When interstitial H in YP5 [P21/m] (in the growth that favours it most) is calculated with r²SCAN with HSE06 band edges, the energy of defect formation with the Fermi level at the gap centre is 0.94 eV. We ran r²SCAN with HSE06 band edges on a Cl-for-O substitution in alpha-GaPO<sub>4</sub> (6c site (0.13, 0.73, 0.8)) and found that its trap level E<sub>t</sub> − E<sub>v</sub> (+/-) is 4.83 eV and its trap depth E<sub>c</sub> − E<sub>t</sub> (+/-) is 1.85 eV. When an Ag monovacancy in Ag<sub>2</sub>Ga<sub>2</sub>Se<sub>3</sub>S [C2, monoclinic] (growth conditions giving the lowest defect formation energy) is calculated with r²SCAN with HSE06 band edges, the energy of defect formation with the Fermi level at the gap centre is 0.06 eV. When the (100) surface plane of CeTeCl [Pnma, orthorhombic] (Te termination above Cl) is calculated with r²SCAN+rVV10, the filled surface-state position with respect to the VB maximum is 0.19 eV, the surface LUMO depth below the bulk conduction band minimum is 0.15 eV and the average surface stress (f<sub>xx</sub> + f<sub>yy</sub>)/2 (positive in tension) is 1.6 N/m. We ran r²SCAN+rVV10 on a random substitutional alloy of PbTe<sub>1−x</sub>S<sub>x</sub> (x = 0.886) [Fm-3m, cubic] and found that its volume per atom is 27.1 A^3/atom. When the (010) surface plane of C<sub>11</sub>H<sub>10</sub>Cl<sub>2</sub>CuIN<sub>2</sub>S<sub>2</sub> [P-1, triclinic] (HCl termination above H) is calculated with r²SCAN+rVV10, the specific surface energy is 0.20 J/m2. We ran HSE06 hybrid DFT on O vacancy in karrooite (MgTi2O5) [Cmcm] (site 8f at 0 0.05 0.11) (remark: further charges may be stable) and found that its trap level E<sub>t</sub> − E<sub>v</sub> (2+/+) is 3.76 eV, its trap depth E<sub>c</sub> − E<sub>t</sub> (2+/+) is 0.73 eV, its trap level E<sub>t</sub> − E<sub>v</sub> (+/0) is 4.29 eV and its donor ionization energy (+/0) is 0.20 eV. We ran r2SCAN meta-GGA on the (100) surface of FeSi2 [Cmce] (ending in Fe over 4 Si) and found that its filled surface-state position with respect to the VB maximum is 0.24 eV, its surface LUMO depth below the bulk conduction band minimum is 0.53 eV and its average surface stress (f<sub>xx</sub> + f<sub>yy</sub>)/2 (positive in tension) is 1.7 N/m.